DFT results

| formula | symmetry | theory | result |
|---|---|---|---|
| Ca$_2$Hf$_2$ON$_3$ | R-3m | a learned potential, on a structure that the potential relaxed and DFT didn't | V$_{MLIP}$ (MLIP-relaxed geometry, not DFT-relaxed) 12.71 Å³/atom; energy of formation ΔE$_f$ from a machine-learned interatomic potential at the geometry optimized with that potential rather than DFT -2.034 eV/atom; MLIP energy above competing phases (MLIP-relaxed structure, no DFT relaxation) 138 meV per atom |
| PtTe | P63mc | GGA-PBEsol | ρ$_{ph}$(300 K) along the most conductive axis 18.54 μΩ·cm; resistivity anisotropy ρ$_{max}$/ρ$_{min}$ 3.95; phonon-limited electrical resistivity at 77 K from the Ziman formula 5.19 μΩ·cm; temperature coefficient of the phonon-limited resistivity at 300 K 0.344 % per K; electron momentum relaxation time at 300 K (Drude model) 9.3 fs; plasma frequency (PBEsol) 4.61 eV |
| (109) TaW$_2$Si$_6$ surface | I4/mmm | r²SCAN | electron work function 4.41 eV |
| In$_8$Hf$_2$O$_{15}$ | C2/c | r²SCAN | mass density 7.70 g/cm³; decomposition energy ΔE$_d$ (compound minus competing phases) 136 meV per atom; cohesive energy of the solid 5.12 eV/atom; N(E$_F$) 0.11 per eV per atom |
| KBaPrTeS2 | Cmcm | r2SCAN+rVV10 with independent particles and HSE06's gap, at long wavelengths | independent-particle birefringence Δn in the long-wavelength limit 0.044; index of refraction n(λ → ∞) at the independent-particle level 2.38 |
| LiMn$_3$Te$_4$ | Pm-3m | r²SCAN | E$_{form}$ -0.59 eV/atom |
| Al5Nb3O12 | P-3c1 | r2SCAN+rVV10 | mass density 5.10 g/cm³; decomposition energy ΔE$_d$ (compound minus competing phases) 78 meV per atom; cohesive energy of the solid 6.67 eV/atom |
| MgAgB | P-3m1 | r²SCAN | bulk modulus 97 GPa |